Calculations on KLiTa2O6 (space group P4mm, No. 99) with r2SCAN yield an E_f of -2.9 eV/atom.
Calculations on Cs2NaGaAs2 (space group Ibam, No. 72) with DD-RSH-CAM with spin-orbit coupling yield a theoretical VBM–CBM gap of 2.1 eV.
With r2SCAN, we obtain for L10 PdCd a mass density of 10.75 g/cm3, an atomisation energy per atom of 3.05 eV/atom and an electronic density of states at the Fermi level N(EF) of 0.23 per eV per atom.
Calculations on AgMoO2(AsO4) (space group Pna2_1, No. 33) (gap: HSE06) with the Bethe-Salpeter equation (on r2SCAN's bands) yield a lowest singlet exciton binding energy from the Bethe–Salpeter equation of 0.874 eV, an energy spacing from the lowest singlet exciton (S1) to the first nondark one of 0.000 meV and a singlet–triplet exchange splitting of the lowest exciton of 164.7 meV.
With r2SCAN+rVV10, we obtain for KI2O5F (space group Pc) a static dielectric constant κ of 10.
Calculations on Ra2BiSbO6 (space group Fm-3m, No. 225) with r2SCAN yield a CBM effective mass of 0.34 m_e.
With r2SCAN, from the optical spectrum, we obtain for Sc2Ni12P7 (space group P-6, No. 174) a plasma frequency of the Drude term of 1.80 eV.
Calculations on AsTeI (space group P3m1, No. 156) with r2SCAN+D4 yield a mass density of 5.65 g/cm3.
With r2SCAN, we obtain for SrGa2 (strontium digallide) (space group Imma, No. 74) a total magnetic moment per atom of 0.0 μ_B/atom.
With r2SCAN+rVV10, we obtain for Nb2O3I2Br2 (space group C2, No. 5) a volume per atom of 26 Å3/atom.
With r2SCAN, we obtain for Rb2TeI2Cl4 (space group C2/m, No. 12) an ε∞ of 3.92.
With DD-r2SCANH, we obtain for ScO(OH) (scandium oxyhydroxide) (space group Pmn2_1, No. 31) a theoretical VBM–CBM gap of 7.5 eV.
Calculations on LiMgBN2 (space group I-4m2) with r2SCAN yield a volume per atom of 13 Å3/atom.
Calculations on BiPSe2S2 (space group P-1, No. 2) with r2SCAN+D4 yield a total magnetic moment per atom of 0.0 μ_B/atom.
With r2SCAN, Reuss's bound at 300 K, we obtain for SrHgPb (space group P63mc) a bulk modulus (Reuss bound) at 300 K calculated with r²SCAN of 31 GPa.
With strained cells' levels (r2SCAN, without spin-orbit coupling), we obtain for GeSb2I2 (space group R-3m, No. 166) (temperature: 300, bands: hse06, carriers: holes, doping: 19) a deformation potential constant for holes of 2.1 eV.
With r2SCAN, we obtain for Zr3TeSe3 (space group P63/m) a total magnetic moment per atom of 0.0 μ_B/atom.
With r2SCAN+rVV10, we obtain for K2LiInP2 (space group Ibam, No. 72) a volume per atom of 25 Å3/atom.
With GW (G₀W₀@r2SCAN), we obtain for LiBeAs (space group P4/nmm, No. 129) a theoretical VBM–CBM gap of 2.1 eV.
Calculations on KNa5Te3 (space group I-4m2, No. 119) with r2SCAN+rVV10 yield a phonon-screened binding energy Eb of the lowest-energy exciton of 0.1138 eV, a radius of the lowest-energy exciton including ionic screening of 10.9 Å, a phonon energy at which the cumulative ionic screening reaches 90% of its total of 23 meV, a relative decrease in lowest-exciton binding energy from ionic screening of 39 % and a binding energy of the direct exciton normalized to the energy of the highest-lying polar phonon modes of 4.96.
Calculations on Pb(SCN)2 (lead thiocyanate) (space group P-4m2, No. 115) with r2SCAN yield an E_f of 0.1 eV/atom. Experimentally, Pb(SCN)2 (C2/c) has a formation enthalpy of 27.5 kcal/mol (298 K).
Calculations on AgBiCdSe3 (space group P3m1) with HSE06 yield a theoretical VBM–CBM gap of 0.8 eV.
With r2SCAN, we obtain for NaPd3H4 (space group P-43m) a mass density of 7.17 g/cm3, an atomisation energy per atom of 2.98 eV/atom and an electronic density of states at the Fermi level N(EF) of 0.311 per eV per atom.
With r2SCAN, we obtain for ScBe4B (space group P6/mmm) an α_sol (flat surface) of 44 %, a plasmonic quality factor −ε1/ε2 at 250 nm of 0.17, an optical reflectance for 250 nm light of 46 % and a light transmittance τv of a layer of thickness 10 nm under daylight illumination of 18 %.
With isotropic Eliashberg theory in PBEsol, we obtain for KCu2As2 (space group I4/mmm, No. 139) a superconducting transition temperature from isotropic Eliashberg theory of 0.0 K.
Calculations on Ca2Co3NiB4 (space group C222, No. 21) with r2SCAN yield a volume per atom of 12 Å3/atom.
With r2SCAN+rVV10, we obtain for KHgScS3 (space group P2_1/m, No. 11) a volume per atom of 25 Å3/atom.
With r2SCAN, we obtain for LaRh2Si2 (space group I4/mmm, No. 139) an E_f of -1.1 eV/atom.
Calculations on La2NBr2Cl (space group Ibam, No. 72) with r2SCAN yield an E_f of -2.4 eV/atom.
Calculations on Lu(BF4)F2 (space group Pnma, No. 62) with r2SCAN yield a mass density of 4.81 g/cm3, an E_hull (compound itself excluded from the hull) of 16 meV atom⁻¹ and an atomisation energy per atom of 5.68 eV/atom.
With r2SCAN, we obtain for Re2Si (space group P6_3/mmc, No. 194) an E_f of -0.1 eV/atom.
Calculations on Rb2W4O13 (space group Pbcm, No. 57) with r2SCAN, of the electrons alone, at long wavelengths yield a refractive index of 2.106 and an optical birefringence of 0.181.